DFT results

We ran r2SCAN+rVV10 on MoNb₂Se₂Te₄ (space group R3m) and found that its saturation magnetization is 0.001 T and its spin polarisation at the Fermi level is 0.0 %. When EuI₈Sn₃ (space group R3̄m) is calculated with r2SCAN+rVV10, the saturation magnetization is 0.16 T. When CeTcPO (space group P4/nmm) is calculated with r2SCAN, the saturation magnetization is 0.074 T and the spin polarisation at the Fermi level is 67 %. When AlSe₈V₄ (space group F4̄3m) is calculated with r2SCAN, the saturation magnetization is 0.22 T and the spin polarisation at the Fermi level is -80 %. When Cl₅KPu (space group C2/c) is calculated with r2SCAN+U, the saturation magnetization is 0.19 T. When I₆Pb₂Pu (space group C2/m) is calculated with r2SCAN+rVV10, the saturation magnetization is 0.18 T and the spin polarisation at the Fermi level is 59 %. We ran r2SCAN on CCoFe₂Sc (space group P4/mmm) and found that its saturation magnetization is 0.30 T and its spin polarisation at the Fermi level is -41 %. We ran r2SCAN on Y2Mn5Co12 (space group R-3m) and found that its saturation magnetization is 1.64 T and its spin polarisation at the Fermi level is -31 %. We ran r2SCAN on EuGe(PO4)2 (space group C2/m) and found that its saturation magnetization is 0.56 T. When F₆IrSr (space group Fm3̄m) is calculated with r2SCAN, the saturation magnetization is 0.071 T. When GaMnO₆Te (space group C2/c) is calculated with r2SCAN+U, the saturation magnetization is 0.49 T. We ran r2SCAN+U on Cr₃Cu₂MnO₈ (space group R3̄m) and found that its saturation magnetization is 0.89 T and its spin polarisation at the Fermi level is 100 %. We ran r2SCAN on CeLi₂PaSe₄ (space group P2/m) and found that its saturation magnetization is 0.18 T and its spin polarisation at the Fermi level is 89 %. We ran r2SCAN on Cr₅Mn₆V (space group Cmmm) and found that its saturation magnetization is 0.29 T and its spin polarisation at the Fermi level is 25 %. We ran r2SCAN+rVV10 on CsUTiSe5 (space group Pmma) and found that its saturation magnetization is 0.11 T and its spin polarisation at the Fermi level is 60 %. We ran r2SCAN+U on F₆SnW (space group C2/c) and found that its saturation magnetization is 0.19 T.